DFT results

Within r2SCANh, NaGaO2 (R-3m, #166) is found to have a calculated E_gap of 4.99 eV.
Within strained cells' stresses (r2SCAN), Zn2Si2SbAs3 (C2) is found to have a P-wave modulus (AMSET input) of 129 GPa.
Within HSE06, ScRhTe (F-43m) is found to have a calculated direct band gap of 1.06 eV.
Within r2SCAN, Li2PtO2 (Immm) is found to have a high-frequency dielectric constant ε∞ (r2SCAN) of 4.99.
monticellite (CaMgSiO4) (Pnma) was studied in r2SCAN, where its maximum directional lattice thermal conductivity at 300 K from the Boltzmann transport equation with r2SCAN equals 7.74 W/(m K).
Within r2SCAN, scheelite HfGeO4 is found to have a maximum directional lattice thermal conductivity at 300 K from the Boltzmann transport equation with r2SCAN of 13.83 W/(m K) and a ratio of polycrystalline to single-crystal lattice thermal conductivity for 50 nm grains at 300 K in r2SCAN of 50.2 %.
Within r2SCAN, Sc6Se2S (P2_1/c, #14) is found to have a λ⟨ω²⟩ (r2SCAN) of 138 meV², a logarithmic average phonon frequency ω_log in r2SCAN of 16.2 meV and a defect-free depairing current density jdp of 0.00 MA/cm².
Within PBEsol, Ca2PdGa7 (P-4m2) is found to have a volume of 19.0 Å^3/atom.
La2Hf2O7 pyrochlore was studied in r2SCAN0, where its formation energy from the elements equals -3.93 eV/atom.
Within r2SCAN, Ni3Hg2S2 (R-3m, #166) is found to have a ρ_calc of 9.11 g/cm^3, an energy above the convex hull of competing phases of 19 meV/atom and a total density of states (TDOS) at EF of 0.43 per eV per atom.
BaSe3 (P-421m) was studied in r2SCAN+rVV10, where its ρ_calc equals 5.51 g/cm^3, its energy above the convex hull of competing phases equals -43 meV/atom and its cohesive energy of the solid equals 3.85 eV/atom. In the lab, it shows a density of 5.52 g/cm³ (BaS3 type, X-ray powder diffraction).
Hf4CN (Cmmm, #65) was studied in r2SCAN+rVV10, where its ρ_calc equals 13.05 g/cm^3, its energy above the convex hull of competing phases equals 46 meV/atom, its cohesive energy of the solid equals 7.61 eV/atom and its total density of states (TDOS) at EF equals 0.40 per eV per atom.